rhombohedral IGZO (R3m), substitutional tin on the gallium site, ordered approximant, net defect charge +1 e, 1×10²⁶ defects/m³, e-ph scattering omitted | PBEsol (partly with r2SCAN force constants) + T-matrix and Boltzmann transport (remark: the same calculation in r2SCAN missed its lab check on dopants that give free carriers; the defect's scattering is probably a little low; the real, disordered material conducts heat much less well) | phonon thermal conductivity parallel to the c-axis at T = 300 K 16.1 W/(m K)
4H-carborundum, arsenic in an interstitial position, 4H polytype, neutral charge state, 1 unpaired e⁻, orientation-averaged | r2SCAN + T-matrix and Boltzmann transport (remark: this method missed its lab check; leaves out scattering by the defect's spin or reorientation) | κ_lat(300 K) at a defect concentration of 1×10¹⁷ cm⁻³ 425 W/(m K) | phonon thermal conductivity at 300 K and a defect density of 1 × 10¹⁸ cm⁻³ 398 W/(m K) | lattice thermal conductivity κ_l (300 K, 1e19 defects/cm³) 290 W/(m K) | lattice thermal conductivity (LTC) with 1 × 10^20 defects/cm^3 at T = 300 K 142 W/(m K)
monoclinic hafnium dioxide, arsenic in an interstitial position, 1E20 defects/cm3, charge +3 each, free-carrier scattering off, lattice constants a < b < c | PBEsol (partly with r2SCAN force constants) + T-matrix and Boltzmann transport (remark: the same calculation in r2SCAN missed its lab check on dopants that give free carriers; the defect's scattering is probably a little low; the host's anharmonic force constants fit less well than usual) | lattice thermal conductivity κ_lat in the [100] direction at 300 K 9.56 W/(m K) | lattice contribution to the thermal conductivity along [010] at 300 K 10.7 W/(m K) | lattice thermal conductivity perpendicular to the ab plane at 300 K 8.30 W/(m K)
α-gallia (R3̄c), substitutional phosphorus on the oxygen site, q = +5, P relaxed into a vacancy–P_i-like complex, phonon–electron scattering omitted, n_def = 1 × 10^20 cm^-3, directional avg. | HSE06 (partly with r2SCAN force constants) + T-matrix and Boltzmann transport (remark: the same calculation in r2SCAN missed its lab check on dopants that give free carriers) | κ_lat at 300 K with the defects modeled as pure mass disorder 14.7 W/(m K)
w-aluminium nitride, nickel in an interstitial position, q = +1, S = 1/2, no electron-phonon scattering, orientational average | r2SCAN + T-matrix and Boltzmann transport (remark: this method missed its lab check on dopants that give free carriers; the defect's scattering is probably a little low; leaves out scattering by the defect's spin or reorientation) | κ_lat(300 K) at a defect concentration of 1×10¹⁷ cm⁻³ 342 W/(m K) | phonon thermal conductivity at 300 K and a defect density of 1 × 10¹⁸ cm⁻³ 326 W/(m K) | lattice thermal conductivity κ_l (300 K, 1e19 defects/cm³) 250 W/(m K) | lattice thermal conductivity (LTC) with 1 × 10^20 defects/cm^3 at T = 300 K 115 W/(m K) | phonon thermal conductivity at 300 K and a defect density of 1 × 10²¹ cm⁻³ 32.4 W/(m K)
zinc-blende Ge₀.₅Si₀.₅ (F4̄3m), substitutional cadmium on the silicon site, ordered approximant, net defect charge -2 e, e-ph scattering omitted | PBEsol (partly with r2SCAN force constants) + T-matrix and Boltzmann transport (remark: the same calculation in r2SCAN missed its lab check on dopants that give free carriers; the real, disordered material conducts heat much less well) | κ_lat(300 K) at a defect concentration of 1×10¹⁷ cm⁻³ 107 W/(m K) | phonon thermal conductivity at 300 K and a defect density of 1 × 10¹⁸ cm⁻³ 97.6 W/(m K) | lattice thermal conductivity κ_l (300 K, 1e19 defects/cm³) 73.6 W/(m K) | lattice thermal conductivity (LTC) with 1 × 10^20 defects/cm^3 at T = 300 K 37.9 W/(m K) | phonon thermal conductivity at 300 K and a defect density of 1 × 10²¹ cm⁻³ 14.8 W/(m K)
zinc-blende boron nitride, substitutional hydrogen on the nitrogen site, 1 x 10^20 uncharged defects per cm³, hydrogen relaxed away from the ideal site | r2SCAN + T-matrix and Boltzmann transport (remark: this method missed its lab check) | κ_lat at 300 K with the defects modeled as pure mass disorder 716 W/(m K) | κ_L (300 K, defect IFC perturbation only) 285 W/(m K)